First-principles data

Q: What does PET-OMat-S (machine-learned potential) give for HfZrCu (space group P4/mmm)?
A: The G$_{VRH}$ is 48.21 GPa, the Young's modulus (Voigt–Reuss–Hill average) is 125.9 GPa, the c$_{11}$ is 172.6 GPa, the c$_{12}$ is 64.41 GPa, the c$_{13}$ is 87.26 GPa and the c$_{33}$ is 150.7 GPa.

Q: What does PBEsol give for LaBiV2O8 (space group I-4m2)?
A: The G$_{VRH}$ is 34.48 GPa, the Young's modulus (Voigt–Reuss–Hill average) is 94.23 GPa, the highest Γ-point phonon frequency of the simulation cell is 871.2 cm^-1, the ΔH$_{mix}$ relative to BiVO$_{4}$ (I41/amd) and LaVO$_{4}$ (I41/amd) is 5.299 meV/atom, the Poisson's ratio ν$_{H}$ in the Hill approximation is 0.366 and the isotropic aggregate V$_{P}$ is 5.468 km/s.

Task: estimate the LDA result for LiTiRhSn (space group F-43m).
Answer: G$_{VRH}$ 70.31 GPa, Young's modulus (Voigt–Reuss–Hill average) 182.8 GPa, c$_{11}$ 211.7 GPa, c$_{12}$ 123.0 GPa and c$_{44}$ 95.79 GPa

Task: estimate the PBEsol result for SrMgBiH (space group P4/nmm).
Answer: G$_{VRH}$ 26.02 GPa, Young's modulus (Voigt–Reuss–Hill average) 62.99 GPa, c$_{11}$ 83.51 GPa, c$_{12}$ 15.66 GPa and c$_{13}$ 22.60 GPa

Task: estimate the PET-OMat-S (machine-learned potential) result for YScV2O8 (space group I-4).
Answer: G$_{VRH}$ 51.69 GPa, Young's modulus (Voigt–Reuss–Hill average) 138.8 GPa, highest Γ-point phonon frequency of the simulation cell 797.8 cm^-1, Poisson's ratio ν$_{H}$ in the Hill approximation 0.342, isotropic aggregate V$_{P}$ 7.018 km/s and polycrystalline shear wave velocity 3.437 km/s

Q: What does PET-OMat-S (machine-learned potential) give for Al5As4Sb (space group I-4m2)?
A: The G$_{VRH}$ is 36.59 GPa, the Young's modulus (Voigt–Reuss–Hill average) is 92.02 GPa, the c$_{11}$ is 118.8 GPa, the c$_{12}$ is 24.62 GPa, the c$_{13}$ is 46.32 GPa and the c$_{33}$ is 96.48 GPa.

Task: estimate the MACE-MPA-0 (machine-learned potential) result for YLu$_{5}$Al$_{2}$O$_{2}$ (space group I4/mmm).
Answer: G$_{VRH}$ 52.57 GPa, Young's modulus (Voigt–Reuss–Hill average) 130.1 GPa, highest Γ-point phonon frequency of the simulation cell 325.4 cm^-1, ΔH$_{mix}$ relative to Y$_{3}$AlO (Pm$\bar{3}$m) and Lu$_{3}$AlO (Pm$\bar{3}$m) 1.182 meV/atom, Poisson's ratio ν$_{H}$ in the Hill approximation 0.237 and isotropic aggregate V$_{P}$ 4.237 km/s

Task: estimate the PET-OMat-S (machine-learned potential) result for SrAg$_{2}$PbGe (space group Imm2).
Answer: G$_{VRH}$ 18.69 GPa, Young's modulus (Voigt–Reuss–Hill average) 49.28 GPa, Poisson's ratio ν$_{H}$ in the Hill approximation 0.319, isotropic aggregate V$_{P}$ 3.031 km/s, polycrystalline shear wave velocity 1.563 km/s and Debye temperature derived from elastic moduli 177.4 K

Task: estimate the SevenNet-0 (machine-learned potential) result for Sr$_{2}$ZrTiO$_{6}$ (space group C2/m).
Answer: G$_{VRH}$ 70.26 GPa, Young's modulus (Voigt–Reuss–Hill average) 183.5 GPa, Poisson's ratio ν$_{H}$ in the Hill approximation 0.306, isotropic aggregate V$_{P}$ 7.002 km/s, polycrystalline shear wave velocity 3.705 km/s and Debye temperature derived from elastic moduli 520.2 K

Task: estimate the optPBE-vdW result for Ra$_{3}$BaO$_{4}$ (space group Cmmm).
Answer: G$_{VRH}$ 32.90 GPa, Young's modulus (Voigt–Reuss–Hill average) 84.45 GPa, Poisson's ratio ν$_{H}$ in the Hill approximation 0.283, isotropic aggregate V$_{P}$ 3.735 km/s and polycrystalline shear wave velocity 2.053 km/s

Task: estimate the PBEsol result for CsNaS (space group R-3m).
Answer: G$_{VRH}$ 6.71 GPa, Young's modulus (Voigt–Reuss–Hill average) 17.33 GPa, c$_{11}$ 25.61 GPa, c$_{12}$ 9.68 GPa and c$_{13}$ 12.21 GPa

Task: estimate the PET-OMat-S (machine-learned potential) result for SrCaN$_{2}$H (space group P$\bar{1}$).
Answer: G$_{VRH}$ 23.99 GPa, Young's modulus (Voigt–Reuss–Hill average) 61.24 GPa, highest Γ-point phonon frequency of the simulation cell 1243 cm^-1, ΔH$_{mix}$ relative to Sr$_{2}$N$_{2}$H (C2/c) and Ca$_{2}$N$_{2}$H (C2/c) 11.63 meV/atom, Poisson's ratio ν$_{H}$ in the Hill approximation 0.277 and isotropic aggregate V$_{P}$ 4.969 km/s

Task: estimate the PET-OMat-S (machine-learned potential) result for BeHg$_{3}$S$_{2}$Te$_{2}$ (space group R3m).
Answer: G$_{VRH}$ 15.10 GPa, Young's modulus (Voigt–Reuss–Hill average) 40.47 GPa, c$_{11}$ 60.67 GPa, c$_{12}$ 26.18 GPa, c$_{13}$ 31.22 GPa and c$_{33}$ 89.87 GPa

Task: estimate the PET-MAD-S 1.6 (machine-learned potential) result for Hg$_{3}$Se$_{2}$Te (space group Imm2).
Answer: G$_{VRH}$ 11.85 GPa, Young's modulus (Voigt–Reuss–Hill average) 32.56 GPa, Poisson's ratio ν$_{H}$ in the Hill approximation 0.374, isotropic aggregate V$_{P}$ 2.751 km/s, polycrystalline shear wave velocity 1.236 km/s and Debye temperature derived from elastic moduli 131.2 K

Q: What does PET-MAD-S 1.6 (machine-learned potential) give for LiYSeTe (space group P3m1)?
A: The G$_{VRH}$ is 13.76 GPa, the Young's modulus (Voigt–Reuss–Hill average) is 36.53 GPa, the c$_{11}$ is 70.71 GPa, the c$_{12}$ is 22.96 GPa, the c$_{13}$ is 20.60 GPa and the c$_{33}$ is 51.34 GPa.

Q: What does MACE-MPA-0 (machine-learned potential) give for TlCdBiCl6 (space group P312)?
A: The G$_{VRH}$ is 5.39 GPa, the Young's modulus (Voigt–Reuss–Hill average) is 14.35 GPa, the c$_{11}$ is 27.64 GPa, the c$_{12}$ is 14.82 GPa, the c$_{13}$ is 9.73 GPa and the c$_{33}$ is 14.08 GPa.

Q: What does SevenNet-0 (machine-learned potential) give for SrCuAsF (space group P4/nmm)?
A: The G$_{VRH}$ is 21.65 GPa, the Young's modulus (Voigt–Reuss–Hill average) is 57.55 GPa, the c$_{11}$ is 97.47 GPa, the c$_{12}$ is 33.20 GPa, the c$_{13}$ is 43.54 GPa and the c$_{33}$ is 72.33 GPa.

Q: What does PET-OMat-S (machine-learned potential) give for Zr$_{2}$PtSi$_{2}$ (space group P4/mbm)?
A: The G$_{VRH}$ is 79.80 GPa, the Young's modulus (Voigt–Reuss–Hill average) is 204.8 GPa, the c$_{11}$ is 244.7 GPa, the c$_{12}$ is 94.20 GPa, the c$_{13}$ is 131.3 GPa and the c$_{33}$ is 213.0 GPa.

Q: What does PBEsol give for KVTe$_{3}$ (space group C222$_{1}$)?
A: The G$_{VRH}$ is 10.16 GPa, the Young's modulus (Voigt–Reuss–Hill average) is 26.71 GPa, the Poisson's ratio ν$_{H}$ in the Hill approximation is 0.314, the isotropic aggregate V$_{P}$ is 2.651 km/s, the polycrystalline shear wave velocity is 1.380 km/s and the Debye temperature derived from elastic moduli is 148.9 K.

Task: estimate the PBEsol result for MgCu$_{2}$WO$_{6}$ (space group R3).
Answer: G$_{VRH}$ 52.42 GPa, Young's modulus (Voigt–Reuss–Hill average) 140.6 GPa, c$_{11}$ 228.4 GPa, c$_{12}$ 129.8 GPa, c$_{13}$ 97.94 GPa and c$_{33}$ 225.3 GPa

Q: What does PBEsol give for Cu$_{2}$HgSiSTe$_{3}$ (space group Cm)?
A: The G$_{VRH}$ is 23.82 GPa, the Young's modulus (Voigt–Reuss–Hill average) is 63.11 GPa, the highest Γ-point phonon frequency of the simulation cell is 435.6 cm^-1, the Poisson's ratio ν$_{H}$ in the Hill approximation is 0.325, the isotropic aggregate V$_{P}$ is 3.782 km/s and the polycrystalline shear wave velocity is 1.928 km/s.

Q: What does MACE-MPA-0 (machine-learned potential) give for Sr$_{2}$CoCu (space group R3m)?
A: The G$_{VRH}$ is 12.24 GPa, the Young's modulus (Voigt–Reuss–Hill average) is 31.22 GPa, the c$_{11}$ is 59.51 GPa, the c$_{12}$ is 18.61 GPa, the c$_{13}$ is 10.47 GPa and the c$_{33}$ is 27.75 GPa.

Q: What does EAM (force field) give for Ti8Ni2AgPd (space group I4/mmm)?
A: The G$_{VRH}$ is 34.28 GPa, the Young's modulus (Voigt–Reuss–Hill average) is 93.22 GPa, the highest Γ-point phonon frequency of the simulation cell is 292.4 cm^-1, the ΔH$_{mix}$ relative to Ti$_{4}$NiPd (P4/mmm) and Ti$_{4}$NiAg (P4/mmm) is 4.714 meV/atom, the Poisson's ratio ν$_{H}$ in the Hill approximation is 0.360 and the isotropic aggregate V$_{P}$ is 5.098 km/s.

Task: estimate the SevenNet-l3i5 (machine-learned potential) result for NaInAs$_{2}$O$_{7}$ (space group C2).
Answer: G$_{VRH}$ 33.57 GPa, Young's modulus (Voigt–Reuss–Hill average) 88.95 GPa, Poisson's ratio ν$_{H}$ in the Hill approximation 0.325, isotropic aggregate V$_{P}$ 5.468 km/s, polycrystalline shear wave velocity 2.785 km/s and Debye temperature derived from elastic moduli 386.1 K